a Si vacancy near the interface of SiO2 on 4H-SiC(11-20), 2.2 Å into the 4H-SiC from interface 2, at a site bonded to 4 C | HISS (remark: one site in one model; the defect moves or rebonds away from this site; includes a wider rearrangement of the stack; the same calculation in HSE06 missed its lab check) | E(+2/+1) − EV in terms of the 4H-SiC valence band edge: 1.35 eV | E(+1/-1) − EV in terms of the 4H-SiC valence band edge: 2.67 eV